1. monoclinic Y<sub>2</sub>RhGa<sub>2</sub> (space group C2/m): DFT-r2SCAN ⟨V<sub>Bader</sub>⟩(Y) 16.9 Å3, ⟨V<sub>Bader</sub>⟩(Rh) 24.7 Å3, ⟨V<sub>Bader</sub>⟩(Ga) 23.6 Å3
2. monoclinic Fr<sub>2</sub>GaAlSe<sub>4</sub> (space group C2): r²SCAN+rVV10 energy above the convex hull 2 meV/atom, mass per unit volume 5.17 g/cm3, ΔE<sub>f</sub> with SOC -1.243 eV/atom
3. trigonal Ba<sub>3</sub>Fe<sub>2</sub>RhO<sub>9</sub> (space group P-3m1): r²SCAN+U per-atom electron population of the occupied Ba(5p) states 5.9, occupied Ba 5p band centre relative to the VBM -10.17 eV, per-atom electron population of the occupied Fe(3d) states 5.7, occupied Fe 3d band centre relative to the VBM -5.17 eV, per-atom electron population of the occupied Rh(4d) states 6.6, occupied Rh 4d band centre relative to the VBM -4.56 eV
4. LiBaCeBr₆ (space group No. 163): r²SCAN+U per-atom electron population of the occupied Ba(5p) states 6.0, occupied Ba 5p band centre relative to the VBM -12.54 eV, per-atom electron population of the occupied Ce(5d) states 1.6, per-atom electron population of the occupied Ce(4f) states 1.2, occupied Ce 4f band centre relative to the VBM -0.13 eV, per-atom electron population of the occupied Br(4p) states 5.6
5. hexagonal PtCu (space group P-6m2): DFT-r2SCAN volume-normalized absorption cross section of a small nanosphere in water (400–700 nm) 17 μm²/μm³, volume-normalized absorption cross section of a small nanosphere in water (700–1350 nm) 3.7 μm²/μm³
6. monoclinic Mg<sub>3</sub>Zn<sub>4</sub>Ga<sub>2</sub> (space group C2/m): DFT-r2SCAN interband ε<sub>2</sub> averaged over 800–2500 nm 46
7. orthorhombic CuRhO<sub>3</sub> (space group Cmmm): r²SCAN+U formation energy from the elements -0.89 eV/atom
8. monoclinic NaCuScTe<sub>3</sub> (space group P2<sub>1</sub>/m): r²SCAN+rVV10 450 nm reflectance 26 %, 550 nm reflectance 27 %, 633 nm reflectance 32 %, 650 nm reflectance 31 %
9. tetragonal CrMn<sub>6</sub>SnN<sub>2</sub> (space group P4/mmm): DFT-r2SCAN N(E<sub>F</sub>) 0.43 per eV per atom
10. monoclinic CaZn<sub>2</sub>Cl<sub>6</sub> (space group C2/m): DFT-HSE06 calculated smallest direct band-gap energy E<sub>g</sub>,dir 5.65 eV, calculated fundamental gap including spin–orbit effects 5.58 eV
11. monoclinic Ni<sub>2</sub>CoS<sub>6</sub> (space group C2/m): r²SCAN+rVV10 volume-normalized absorption cross section of a small nanosphere in water (400–700 nm) 16 μm²/μm³, volume-normalized absorption cross section of a small nanosphere in water (700–1350 nm) 4.9 μm²/μm³
12. cubic PdRh<sub>5</sub>Te<sub>8</sub> (space group F-43m): DFT-r2SCAN Re ε<sub>r</sub> at 633 nm wavelength 5.2, imaginary dielectric function ε<sub>2</sub>(633 nm) 17